| Crystal | System | Method | Remark | ¹¹⁵In NMR quadrupolar coupling parameter C_Q [MHz] |
|---|---|---|---|---|
| amorphous InGaZnO4 | In atom (bonded to 6 O; 2.70 Å from the defect) at interstitial H (charge +1; as a hydroxyl; nearest metals In at 2.5 Å, In at 2.7 Å, Ga at 2.7 Å, Ga at 2.9 Å and In at 3.1 Å) | LAK on r²SCAN geometries | such values missed their lab check, which had only other elements; a learned potential made the glass | -99 |